DFT results

LaBiAl2O6 (space group Imm2), Si substituting for Bi, 1 in 4; DFT-HSE06; substitution energy: -0.5 eV
SnPt3S2Se6 (space group Pm), sheet, 2 layers; DFT (LDA) (remark: doubtful); ionization energy: 5.8 eV
Mo3NbTi4C4 (space group R3m, #160), neutral Ti-on-Mo antisite defect (Ti_Mo), 24-atom cell, from the pure elements; DFT-HSE06 (remark: doubtful: it includes the strain energy of another functional's geometry); formation energy: -1.2 eV
SnPd2 (space group P-62m, #189), (10-10) surface plane, 19.2 Å film; BEEF-vdW; theoretical band gap: 0.0 eV; vs observed: bulk SnPd2 (C37, Pnma): band gap 0 eV (a metal, no gap)
SrSe3 (space group P-421m); DFT-PBEsol; elastic constant C44: 26.52 GPa; highest zone-centre vibration of the computed cell: 239.4 cm⁻¹; median energy of the optical transitions: 3.310 eV; Poisson's ratio (Hill average): 0.234; longitudinal speed of sound in a polycrystal: 3.726 km/s; transverse speed of sound in a polycrystal: 2.195 km/s
AgOF, film, in (010) orientation,, about 10 Å thick (on the ordered crystal's own axes); MGGAC (remark: doubtful: the cell's symmetry or starting geometry may have kept it from a lower structure); theoretical band gap: 0.3 eV
TaAsO5 (space group P4/n, #85), (100) surface plane, 10.0 Å film; r2SCAN+D3(BJ); electron affinity: 5.2 eV
SrAuSi (space group P-3m1), Ca substituting for Sr, 1 in 18; DFT-HSE06; density of states within about 0.4 eV of the Fermi level: 0.552 states/eV per atom
PtHf2S3Se3, P atom occupying a Se lattice site (P_Se) (site 1 of 3) in a sheet, 1 in 9; DFT-HSE06; theoretical widest gap near the Fermi level: 1.290 eV; theoretical gap between filled and empty levels: 0.000 eV
Sn2Cd2SeS2Te (space group P4mm, #99); DFT-r2SCAN; density of states within about 0.4 eV of the Fermi level: 0.131 states/eV per atom; energy of mixing from Cd2Sn2Se3Te and Cd2Sn2S3Te in the P4mm structure: 8.447 meV/atom
Al6P3As2Sb (space group Cm), neutral As-on-P antisite (site 2 of 3), 72-atom cell, from the pure elements; DFT-PBEsol; formation energy: 0.2 eV
In4N3As (space group Pmm2, #25), Ge atom occupying an In lattice site (Ge_In) (next to 2 N), 1 in 16; DFT-PBEsol; substitution energy: 0.2 eV
PtCoNi6 (space group P-6m2, #187); DFT-r2SCAN; bulk modulus: 220 GPa
AlFeRuMn (space group R3m, #160), neutral Fe-on-Mn antisite defect (Fe_Mn), 32-atom cell; DFT-PBEsol (remark: doubtful: the average over energy may be far from the value at the Fermi level itself, and can even change the other way); density of states within about 0.4 eV of the Fermi level: 0.655 states/eV per atom
Bi2OS2 (space group Cmc21, #36), Sn atom occupying a Bi lattice site (Sn_Bi) (3-fold site), 1 in 12; DFT-r2SCAN; net spin moment of the cell: 1 μB; largest spin moment on one atom: 0.130 μB
CuKS (space group Pnma, #62), Cd atom occupying a Cu lattice site (Cd_Cu), 1 in 8; DFT (LDA) (remark: doubtful: the moment doesn't fit the electron count, so bands are partly filled on this k-mesh); net spin moment of the cell: 0.820 μB; largest spin moment on one atom: 0.211 μB
SnIn3Au4Cd4 (space group P-43m, #215); MS-PBEl (remark: doubtful); energy of mixing from CdAuSn and CdAuIn in the F-43m structure: -3.250 meV/atom
Nb8Au (space group I4/mmm), (110) surface, 13.7 Å film; DFT-HSE06; theoretical band gap: 0.0 eV
Al4CdAs4Se (space group R3m, #160), Ge atom occupying an As lattice site (Ge_As) (site 1 of 4), 1 in 16; DD-r2SCANH (remark: doubtful: a missing or small moment may come from starting with too little spin, or none); theoretical widest gap near the Fermi level: 1.554 eV; theoretical gap between filled and empty levels: 0.000 eV; net spin moment of the cell: 0.000 μB; largest spin moment on one atom: 0.000 μB
W2Nb2Ti3N7 (space group P3m1, #156); DFT-HSE06; formation energy: -1.2 eV per atom
AlNi4Ge (space group Pmc21, #26), neutral Ni monovacancy (V_Ni) (next to 3 Al, 2 Ge and 8 Ni), 24-atom cell; DFT-r2SCAN; mean outward shift of the defect site's first shell of neighbours: -0.034 Å; largest shift of a host atom: 0.255 Å
ZnHgCd2S4 (space group I-4, #82), neutral Zn-on-Hg antisite defect (Zn_Hg), 32-atom cell, from the pure elements; PET-OMat-S (machine-learned potential); formation energy: -1.3 eV
SnAu3Ag (space group Cm, #8); PET-OMat-S (machine-learned potential); elastic Debye temperature: 124.1 K
Ni2CaP2O8 (space group R-3, #148), neutral O monovacancy (V_O) (1-fold site), 52-atom cell; DFT-r2SCAN; mean outward shift of the defect site's first shell of neighbours: -0.145 Å; largest shift of a host atom: 0.184 Å